{"formula": "CsAg2ICl2", "sg": "P21/m, no. 11", "xc": "r²SCAN+rVV10", "net magnetization [μB/atom]": 0.00}
{"formula": "Y2PtAu4In", "sg": "R3m, no. 160", "xc": "r²SCAN", "net magnetization [μB/atom]": 0.00}
{"formula": "Co8H", "sg": "Fm-3m, no. 225", "xc": "r²SCAN", "net magnetization [μB/atom]": 1.61}
{"formula": "Si2H6S", "sg": "Pnn2, no. 34", "xc": "r²SCAN+rVV10", "net magnetization [μB/atom]": 0.00}
{"formula": "Zn3PCl3", "sg": "Pm", "xc": "r²SCAN+rVV10", "net magnetization [μB/atom]": 0.00}
{"formula": "CsKNaSb", "sg": "F-43m, no. 216", "xc": "HSEsol", "net magnetization [μB/atom]": 0.00}
{"formula": "NaCu4Si2", "sg": "R-3m", "xc": "r²SCAN+rVV10", "net magnetization [μB/atom]": 0.00}
{"formula": "Pa2VO6", "sg": "C2/c", "xc": "r²SCAN", "net magnetization [μB/atom]": 0.33}
{"formula": "Lu6Cu2Sn", "sg": "Immm", "xc": "r²SCAN", "net magnetization [μB/atom]": 0.00}
{"formula": "ThIr2Ge2", "sg": "P4/nmm, no. 129", "xc": "r²SCAN", "net magnetization [μB/atom]": 0.00}
{"formula": "cubic perovskite AgNiF3", "sg": "Pm-3m", "xc": "r²SCAN", "net magnetization [μB/atom]": 0.00}
{"formula": "Nb2Ni3CdSn3", "sg": "C222, no. 21", "xc": "r²SCAN", "net magnetization [μB/atom]": 0.00}
{"formula": "(POBr3)2(Br2)", "sg": "P-1, no. 2", "xc": "PBE+D3", "net magnetization [μB/atom]": 0.00}
{"formula": "LuIr2B2", "sg": "I4/mmm, no. 139", "xc": "r²SCAN", "net magnetization [μB/atom]": 0.00}
{"formula": "TlBiF4", "sg": "Pmn21, no. 31", "xc": "r²SCAN", "net magnetization [μB/atom]": 0.00}
{"formula": "CsBaPt2As2", "sg": "P-6m2", "xc": "r²SCAN", "net magnetization [μB/atom]": 0.07}
{"formula": "LiMg2Ga", "sg": "Fm-3m, no. 225", "xc": "PBE", "net magnetization [μB/atom]": 0.00}
{"formula": "Li4Y3Al3Si4", "sg": "Immm, no. 71", "xc": "PBE", "net magnetization [μB/atom]": 0.00}
{"formula": "Ba14Tm5TaO24", "sg": "R-3, no. 148", "xc": "HSE06", "remark": "4f moments left out", "net magnetization [μB/atom]": 0.00}
{"formula": "Ca2RhO4", "sg": "Pbam, no. 55", "xc": "r²SCAN", "remark": "the magnetic order is undecided", "net magnetization [μB/atom]": 0.14}
{"formula": "CrSCl (chromium thiochloride)", "sg": "P-3, no. 147", "xc": "r²SCAN+rVV10", "remark": "the magnetic order is undecided", "net magnetization [μB/atom]": 1.00}
{"formula": "LiLuPt2", "sg": "Fm-3m", "xc": "PBE", "net magnetization [μB/atom]": 0.00}
{"formula": "BaPrNiO4", "sg": "P4/nmm, no. 129", "xc": "r²SCAN", "remark": "4f moments left out; the magnetic order is undecided", "net magnetization [μB/atom]": 0.14}
{"formula": "V6FeRh", "sg": "Pm-3, no. 200", "xc": "r²SCAN", "net magnetization [μB/atom]": 0.00}